PdPt$_5$ (#187)
functional: EAM (force field)
bulk modulus B: 262 GPa

Al$_6$P$_5$As (#21)
functional: PET-OMat-S (machine-learned potential)
bulk modulus B: 80 GPa